crystal  case  method  remark  result
bare Ru(0001)  reaction Ru(tmm)(CO)3 → C7H5O3Ru* + H* (by C-H scission; Ru(tmm)(CO)3 = tricarbonyl(trimethylenemethane)ruthenium) at a full inhibitor layer of 1,2-ethanedithiol (bound by ethanedithiol → C2H5S2* + ½ H2; 3.2 per nm²), 1.57 nm² cell  r2SCAN+rVV10  -  Bader charge of the reacting C atom at the transition state -0.21 e; Bader charge of the reacting H atom at the transition state -0.09 e
bare Pt(111)  reaction Hf(NMe2)4 → C8H23HfN4* + H* (by C-H scission; Hf(NMe2)4 = tetrakis(dimethylamido)hafnium) at a full inhibitor layer of butanal (bound by butanal → C4H7O* + ½ H2; 5.4 per nm²), less one molecule per cell,, 1.67 nm² cell  r2SCAN+rVV10  the reference layer relaxed to a lower form  Bader charge of the reacting C atom at the transition state 0.58 e; Bader charge of the reacting H atom at the transition state -0.02 e
bare Ir(111)  reaction RuCp2 → C10H9Ru* + H* (by C-H scission; RuCp2 = bis(cyclopentadienyl)ruthenium), 1.02 nm² cell  r2SCAN+rVV10  -  Bader charge of the reacting C atom at the transition state -0.21 e; Bader charge of the reacting H atom at the transition state 0.02 e
clean W(110)  reaction Hf(OiPr)4 → C12H27HfO4* + H* (by C-H scission; Hf(OiPr)4 = tetraisopropoxohafnium) at a full inhibitor layer of aniline (bound by aniline → C6H6N* + ½ H2; 2.7 per nm²), 1.48 nm² cell  r2SCAN+rVV10  -  Bader charge of the reacting C atom at the transition state -0.21 e; Bader charge of the reacting H atom at the transition state -0.15 e
clean Cu(111)  reaction C6H9* + H2O → BuCCH + OH* at a full inhibitor layer of 1-hexyne (bound by BuCCH → C6H9* + ½ H2; 6.1 per nm²), 1.48 nm² cell  r2SCAN+rVV10  -  Bader charge of the reacting C atom at the transition state -0.59 e; Bader charge of the reacting O atom at the transition state -1.12 e; Bader charge of the reacting H atom at the transition state 0.39 e
amorphous SiO₂ surface with an OH density of 4.1 nm⁻²  reaction [C10H22Si]H* + RuO4 → [C10H22Si]ORuO2(OH)* at a full inhibitor layer of (dimethylamino)dimethyl(octyl)silane (bound by SiMe2(nOct)(NMe2) + H* → SiC10H23* + C2H7N; 2.8 per nm²), less one molecule per cell,, 1.45 nm² cell  r2SCAN+rVV10  one patch of a glass that a learned potential made; the reference layer relaxed to a lower form; the slab has a lower form  Bader charge of the reacting C atom at the transition state -0.09 e; Bader charge of the reacting H atom at the transition state 0.37 e
TiN(111), with a full layer of O in the places of the next N, and H on one O in three  reaction Ru(cymene)(chd) → C16H21Ru* + H* (by C-H scission; Ru(cymene)(chd) = (1,3-cyclohexadiene)(p-cymene)ruthenium), 0.93 nm² cell  r2SCAN+rVV10  crowded by its periodic images  Bader charge of the reacting C atom at the transition state -0.09 e; Bader charge of the reacting H atom at the transition state 0.60 e